ordered CaSe0.25Te0.75 (Cmmm, orthorhombic), -3% [010] uniaxial strain | DFT-PBEsol (remark: doubtful) | mean clamped-ion dielectric constant 6.767 | orientationally averaged refractive index in the long-wavelength limit 2.601
RbVI6 (C2/m) | DFT-r2SCAN (remark: doubtful: it relaxed to a cell whose proportions differ from the given one's by over 8%) | formation energy per atom -0.86 eV/atom
In5Zn (C2/m) | HSE12s (remark: doubtful: it relaxed to a cell whose proportions differ from the given one's by over 8%) | density of states within about 0.2 eV of the Fermi energy 0.347 states/eV per atom
Zr2PbGeS6Se2 (Cm, monoclinic), -0.5% equibiaxial strain in (100) | HSE06+D3(BJ) | computed E_gap 1.04 eV
W2RhNi (Pmm2, orthorhombic) | DFT-PBEsol | density of states within about 0.2 eV of the Fermi energy 0.663 states/eV per atom | Fermi velocity averaged over the Fermi surface 4.355 10⁵ m/s | G_Hill 133.8 GPa | aggregate Young's modulus Y (VRH) 349.8 GPa | ħω_p (directional average) 5.545 eV | orientation-averaged ρλ product 8.306 10⁻¹⁶ Ω m²
Mg6Ga3Si2Ge (C2, monoclinic), -2.4% equibiaxial strain in (001) | HISS | average volume per atom 18.8 Å3/atom
KBr2 (C2/m, monoclinic), +4.5% equibiaxial strain in (100) | DFT-HSE06 | average volume per atom 43.6 Å3/atom
La3Zn2Sn (P4/mmm) | DFT-HSE06 | computed E_gap 0.00 eV
CoPd3 (P4/mmm, tetragonal), +1% equibiaxial strain in (001) | PBEsol+SOC | net magnetization 0.73 μ_B/atom [observed: unstrained CoPd3 (phase not stated): saturation moment per atom = 0.85 μB (extrapolated to 0 K and infinite field, magnetic induction)]
Ba2WO5 (Pnma, orthorhombic), +2% [001] uniaxial strain | DFT-PBEsol | static k value 55.5
TiAg2In (F-43m, cubic) | PET-OMAD-S (machine-learned potential) | G_Hill 27.53 GPa | aggregate Young's modulus Y (VRH) 76.01 GPa | second-order elastic constant C11 115.2 GPa | second-order elastic constant C12 101.3 GPa | second-order elastic constant C44 62.20 GPa | Hill-averaged Poisson ratio 0.380
Au3TaSSe3 (R3m, rhombohedral) | DFT-r2SCAN | softest optical mode frequency at q = 0 (negative if unstable) 23.03 cm-1
CaCuCN (P4/nmm, tetragonal) | MACE-MPA-0 (machine-learned potential) | second-order elastic constant C44 63.38 GPa | Hill-averaged Poisson ratio 0.282 | isotropic aggregate VP 6.579 km s⁻¹ | vt (polycrystal) 3.626 km s⁻¹ | ΘD (elastic) 526.7 K
LaAuAs (P3m1, trigonal) | vdW-DF-C09 | computed E_gap 0.00 eV
ordered Ga2Te1.5Se1.5 (P1, triclinic) | DFT-HSE06 | formation energy per atom -0.56 eV/atom
Ag2Na3H5 (C2/m), on the lattice of K2Na3H5 | DD-RSH-CAM | computed direct band gap 3.251 eV
Sn2ZrS4Te2 (P3m1) | optB88-vdW | density of states within about 0.2 eV of the Fermi energy 0.232 states/eV per atom
SrCa2O3 (P-3m1, trigonal), under 2 GPa | DFT-r2SCAN | softest optical mode frequency at q = 0 (negative if unstable) 125.5 cm-1 | directionally averaged lattice thermal conductivity κL at room temperature 11.57 W/(m K) | lattice thermal conductivity perpendicular to the c axis at room temperature 12.38 W/(m K) | c-axis lattice thermal conductivity at room temperature 9.963 W/(m K) | isotropic average of the lattice thermal conductivity tensor at room temperature in the absence of isotopic disorder 11.71 W/(m K)
BaPtTe (P63/mmc, hexagonal) | DFT-PBEsol | average volume per atom 28.3 Å3/atom
Ca2Mg3Ag (R-3m) | DFT (LDA) (remark: doubtful) | density of states within about 0.2 eV of the Fermi energy 0.686 states/eV per atom
Ti4Mo (I4/m) | SevenNet-l3i5 (machine-learned potential) | formation energy per atom -0.08 eV/atom
Co4Cu5 (I4/mmm, tetragonal), cell parameters taken from Co4Pt5 | DFT-PBEsol | density of states within about 0.2 eV of the Fermi energy 1.000 states/eV per atom | spin polarization P close to the Fermi level -69.04 % | largest atomic spin magnetic moment 1.830 μB
PdO2 (palladium dioxide) (Pa-3, cubic) | HSE12 | computed E_gap 0.00 eV
Zr2SnPtSe4Te4 (Cm, monoclinic) | rVV10 | average volume per atom 28.5 Å3/atom
ordered Ti0.25Hf0.75B (Pmm2, orthorhombic) | PET-OMAD-S (machine-learned potential) (remark: without LO-TO splitting) | highest-frequency Γ mode without LO–TO splitting 671 cm-1
Ca2Ga3Si (Cm, monoclinic) | DFT-r2SCAN | ρ_calc 4.236 g/cm³ | average nearest-neighbor distance ⟨dNN⟩ 2.767 Å | cell parameter a 10.75 Å | lattice parameter b 4.290 Å | c lattice constant 7.076 Å | angle β between the conventional lattice vectors a and c 130.3 °
Mn3FeB4 (Pm) | AM05 | net magnetization 0.90 μ_B/atom
LaTa2Ru3 (P4/mmm) | DFT-PBEsol | basal-plane ρλ 11.65 10⁻¹⁶ Ω m² | ρλ figure of merit for c-axis transport 12.62 10⁻¹⁶ Ω m² | Hill-averaged Poisson ratio 0.319 | isotropic aggregate VP 4.635 km s⁻¹ | vt (polycrystal) 2.388 km s⁻¹ | ΘD (elastic) 306.7 K
CaZnAl (C2/m, monoclinic) | DFT (LDA) | density of states within about 0.2 eV of the Fermi energy 0.482 states/eV per atom
CaGaAlSe2S2 (P21, monoclinic), (010) in-plane biaxial strain of +1.6%, no out-of-plane cell relaxation | DFT-PBEsol | strain energy per atom 4.587 meV/atom | half-trace of the in-plane stress tensor (compression negative) 1.834 GPa
SnHfSi2O7 (C2, monoclinic) | DFT-r2SCAN | average volume per atom 12.7 Å3/atom
MgCdSeS (P1, triclinic) | DFT-PBEsol | electron band mass 0.16 m0